First-principles data

With r2SCAN-D4/SMD//B3LYP-D4 with no outer waters, we obtain for the aqueous conversion of [Cu(C3H6NO2)(H2O)4]⁺ (octahedral, doublet, ligand bound by 1 amine N and 1 carboxyl O) to [Cu(C3H6NO2)(H2O)3]⁺ (square pyramidal, doublet, ligand bound by 1 amine N and 1 carboxyl O) (balanced by liquid water; ligand, in any protonation state: L-alaninate) (remark: not checked against measurements) a standard Gibbs energy change at 25 °C of 0.2 kJ/mol.
With r2SCAN-D4/SMD//B3LYP-D4 with no outer waters, we obtain for the aqueous conversion of [Y(C6H4O2)(H2O)7]⁺ (capped square antiprismatic, singlet, ligand bound by 2 phenolic O) to [Y(C6H4O2)(H2O)6]⁺ (dodecahedral, singlet, ligand bound by 2 phenolic O) (balanced by liquid water; ligand, in any protonation state: catecholate) (remark: not checked against measurements) a standard Gibbs energy change at 25 °C of -17.1 kJ/mol.
With ωB97M-V/SMD//B3LYP-D4 with 12 explicit outer waters and a learned potential's vibrations, we obtain for the aqueous conversion of [Cu(NH3)(H2O)4]²⁺ (square pyramidal, doublet) to [Cu(NH3)(H2O)5]²⁺ (octahedral, doublet) (balanced by liquid water) (remark: not checked against measurements; unsure by about 10 kJ/mol) a standard Gibbs energy change at 25 °C of 8.0 kJ/mol.
Calculations on the aqueous conversion of [Zn(NH3)5]²⁺ (trigonal bipyramidal, singlet) to [Zn(NH3)5(H2O)]²⁺ (octahedral, singlet) (balanced by liquid water) with ωB97M-V/SMD//B3LYP-D4 with no outer waters (remark: not checked against measurements) yield a standard Gibbs energy change at 25 °C of 8.4 kJ/mol.
Calculations on the aqueous conversion of [Sr(H2PO4)(H2O)7]⁺ (square antiprismatic, singlet, ligand bound by 1 phosphoryl O, protonated at phosphoryl O ×2) to [Sr(H2PO4)(H2O)8]⁺ (tricapped trigonal prismatic, singlet, ligand bound by 1 phosphoryl OH, protonated at coordinated phosphoryl O and phosphoryl O) (balanced by liquid water; ligand, in any protonation state: phosphate) with PBE0-D3(BJ)/SMD//B3LYP-D4 with no outer waters (remark: not checked against measurements) yield a standard Gibbs energy change at 25 °C of 24.3 kJ/mol.
With PBE0-D3(BJ)/SMD//B3LYP-D4 with no outer waters, we obtain for the aqueous conversion of [TiO(HPO4)(H2O)4] (distorted octahedral, singlet, ligand bound by 1 phosphoryl O, protonated at phosphoryl O) to [Ti(H2PO4)(OH)3(H2O)2] (octahedral, singlet, ligand bound by 1 phosphoryl O, protonated at phosphoryl O ×2) (balanced by liquid water; ligand, in any protonation state: phosphate) (remark: not checked against measurements) a standard Gibbs energy change at 25 °C of -6.4 kJ/mol.
Calculations on the aqueous conversion of [In(SO4)(OH)(H2O)4] (octahedral, singlet, ligand bound by 1 sulfuryl O) to [In(SO4)(OH)(H2O)5] (pentagonal bipyramidal, singlet, ligand bound by 1 sulfuryl O) (balanced by liquid water; ligand, in any protonation state: sulfate) with r2SCAN-D4/SMD//B3LYP-D4 with no outer waters (remark: not checked against measurements) yield a standard Gibbs energy change at 25 °C of 21.8 kJ/mol.
With PBE0-D3(BJ)/SMD//B3LYP-D4 with no outer waters, we obtain for the aqueous conversion of [SbCl2(OH)(H2O)] (seesaw, singlet) to [SbCl2(OH)] (trigonal pyramidal, singlet) (balanced by liquid water) (remark: not checked against measurements) a standard Gibbs energy change at 25 °C of -3.3 kJ/mol.
Calculations on the aqueous conversion of [Fe(C6H4N3)(H2O)5]⁺ (octahedral, quintet, ligand bound by 1 ring N) to [Fe(C6H4N3)(H2O)4]⁺ (trigonal bipyramidal, quintet, ligand bound by 1 ring N) (balanced by liquid water; ligand, in any protonation state: benzotriazole) with r2SCAN-D4/SMD//B3LYP-D4 with no outer waters (remark: not checked against measurements) yield a standard Gibbs energy change at 25 °C of 12.5 kJ/mol.
With ωB97M-V/SMD//B3LYP-D4 with no outer waters, we obtain for the aqueous conversion of [Ge(C4H3O6)(OH)3]²⁻ (trigonal bipyramidal, singlet, ligand bound by 1 alcohol O and 1 carboxyl O, protonated at alcohol O) to [Ge(C4H3O6)(OH)3(H2O)]²⁻ (octahedral, singlet, ligand bound by 1 alcohol O and 1 carboxyl O, protonated at alcohol O) (balanced by liquid water; ligand, in any protonation state: L-tartrate) (remark: not checked against measurements) a standard Gibbs energy change at 25 °C of 29.8 kJ/mol.
Calculations on the aqueous conversion of [Ga(C2H6O2)(H2O)4]³⁺ (octahedral, singlet, ligand bound by 2 alcohol OH, protonated at coordinated alcohol O ×2) to [Ga(C2H6O2)(H2O)5]³⁺ (octahedral, singlet, ligand bound by 1 alcohol OH, protonated at alcohol O and coordinated alcohol O) (balanced by liquid water; ligand, in any protonation state: ethylene glycol) with PBE0-D3(BJ)/SMD//B3LYP-D4 with no outer waters (remark: not checked against measurements) yield a standard Gibbs energy change at 25 °C of -10.7 kJ/mol.
Calculations on the aqueous conversion of [Ti(C4H3O6)(OH)3(H2O)]²⁻ (distorted octahedral, singlet, ligand bound by 1 alcohol O and 1 carboxyl O, protonated at alcohol O) to [Ti(C4H3O6)(OH)3]²⁻ (octahedral, singlet, ligand bound by 1 alcohol O and 2 carboxyl O, protonated at alcohol O) (balanced by liquid water; ligand, in any protonation state: L-tartrate) with PBE0-D3(BJ)/SMD//B3LYP-D4 with no outer waters (remark: not checked against measurements) yield a standard Gibbs energy change at 25 °C of -12.9 kJ/mol.
Calculations on the aqueous conversion of [Zn(C7H5O2)(H2O)5]⁺ (octahedral, singlet, ligand bound by 1 carboxyl O) to [Zn(C7H5O2)(H2O)4]⁺ (octahedral, singlet, ligand bound by 2 carboxyl O) (balanced by liquid water; ligand, in any protonation state: benzoate) with LC-ωPBE-D3(BJ)/SMD//B3LYP-D4 with no outer waters (remark: not checked against measurements) yield a standard Gibbs energy change at 25 °C of -3.8 kJ/mol.
Calculations on the aqueous conversion of [AsO2(C2H3O2)(OH)]⁻ (distorted tetrahedral, singlet, ligand bound by 1 carboxyl O) to [As(C2H3O2)(OH)5]⁻ (octahedral, singlet, ligand bound by 1 carboxyl O) (balanced by liquid water; ligand, in any protonation state: acetate) with PBE0-D3(BJ)/SMD//B3LYP-D4 with no outer waters (remark: not checked against measurements) yield a standard Gibbs energy change at 25 °C of 23.1 kJ/mol.
With LC-ωPBE-D3(BJ)/SMD//B3LYP-D4 with no outer waters, we obtain for the aqueous conversion of [Co(C2H8N2)2(H2O)2]²⁺ (octahedral, quartet, ligand bound by 4 amine N) to [Co(C2H8N2)2(H2O)2]²⁺ (octahedral, doublet, ligand bound by 4 amine N) (ligand, in any protonation state: ethylenediamine) (remark: not checked against measurements) a standard Gibbs energy change at 25 °C of -2.8 kJ/mol.
With ωB97M-V/SMD//B3LYP-D4 with 12 explicit outer waters and a learned potential's vibrations, we obtain for the aqueous conversion of [Hf(OH)2(H2O)6]²⁺ (dodecahedral, singlet) to [Hf(OH)2(H2O)5]²⁺ (capped trigonal prismatic, singlet) (balanced by liquid water) (remark: not checked against measurements; unsure by about 10 kJ/mol) a standard Gibbs energy change at 25 °C of 2.0 kJ/mol.
With LC-ωPBE-D3(BJ)/SMD//B3LYP-D4 with no outer waters, we obtain for the aqueous conversion of [TiO(H3PO4)(H2O)4]²⁺ (distorted octahedral, singlet, ligand bound by 1 phosphoryl O, protonated at phosphoryl O ×3) to [TiO(H3PO4)(H2O)5]²⁺ (pentagonal bipyramidal, singlet, ligand bound by 1 phosphoryl O, protonated at phosphoryl O ×3) (balanced by liquid water; ligand, in any protonation state: phosphate) (remark: not checked against measurements) a standard Gibbs energy change at 25 °C of 33.9 kJ/mol.
Calculations on the aqueous conversion of [Ta(H3SiO4)(OH)4(H2O)] (distorted octahedral, singlet, ligand bound by 1 O, protonated at O ×3) to [Ta(H3SiO4)(OH)4] (trigonal bipyramidal, singlet, ligand bound by 1 O, protonated at O ×3) (balanced by liquid water; ligand, in any protonation state: silicate) with PBE0-D3(BJ)/SMD//B3LYP-D4 with no outer waters (remark: not checked against measurements) yield a standard Gibbs energy change at 25 °C of 14.7 kJ/mol.
Calculations on the aqueous conversion of [Hf(NH3)(OH)2(H2O)5]²⁺ (dodecahedral, singlet) to [Hf(NH3)(OH)2(H2O)4]²⁺ (pentagonal bipyramidal, singlet) (balanced by liquid water) with r2SCAN-D4/SMD//B3LYP-D4 with no outer waters (remark: not checked against measurements) yield a standard Gibbs energy change at 25 °C of -13.9 kJ/mol.
With ωB97M-V/SMD//B3LYP-D4 with no outer waters, we obtain for the aqueous conversion of [In(C6H6O7)(H2O)4]⁺ (pentagonal bipyramidal, singlet, ligand bound by 1 alcohol OH and 2 carboxyl O, protonated at carboxyl O and coordinated alcohol O) to [In(C6H6O7)(H2O)6]⁺ (pentagonal bipyramidal, singlet, ligand bound by 1 carboxyl O, protonated at alcohol O and carboxyl O) (balanced by liquid water; ligand, in any protonation state: citrate) (remark: not checked against measurements) a standard Gibbs energy change at 25 °C of 23.1 kJ/mol.
With LC-ωPBE-D3(BJ)/SMD//B3LYP-D4 with no outer waters, we obtain for the aqueous conversion of [Zr(NO2)(OH)3(H2O)2] (distorted octahedral, singlet, ligand bound by 1 O) to [Zr(NO2)(OH)3(H2O)3] (capped octahedral, singlet, ligand bound by 1 O) (balanced by liquid water; ligand, in any protonation state: nitrite) (remark: not checked against measurements) a standard Gibbs energy change at 25 °C of 32.5 kJ/mol.
Calculations on the aqueous conversion of [Cu(C2H4NO2)(H2O)4]⁺ (octahedral, doublet, ligand bound by 1 amine N and 1 carboxyl O) to [Cu(C2H4NO2)(H2O)2]⁺ (square planar, doublet, ligand bound by 1 amine N and 1 carboxyl O) (balanced by liquid water; ligand, in any protonation state: glycinate) with r2SCAN-D4/SMD//B3LYP-D4 with no outer waters (remark: not checked against measurements) yield a standard Gibbs energy change at 25 °C of 4.9 kJ/mol.
With LC-ωPBE-D3(BJ)/SMD//B3LYP-D4 with no outer waters, we obtain for the aqueous conversion of [Zr(C3H6NO2)(OH)3(H2O)] (distorted octahedral, singlet, ligand bound by 1 amine N and 1 carboxyl O) to [Zr(C3H7NO2)(OH)4(H2O)] (octahedral, singlet, ligand bound by 1 carboxyl O, protonated at amine N) (balanced by liquid water; ligand, in any protonation state: L-alaninate) (remark: not checked against measurements) a standard Gibbs energy change at 25 °C of 22.3 kJ/mol.
With PBE0-D3(BJ)/SMD//B3LYP-D4 with no outer waters, we obtain for the aqueous conversion of [MoO2(C2H2O3)(OH)(H2O)]⁻ (distorted octahedral, singlet, ligand bound by 1 alcohol O and 1 carboxyl O) to [MoO2(C2H2O3)(OH)]⁻ (square pyramidal, singlet, ligand bound by 1 alcohol O and 1 carboxyl O) (balanced by liquid water; ligand, in any protonation state: glycolate) (remark: not checked against measurements) a standard Gibbs energy change at 25 °C of -12.2 kJ/mol.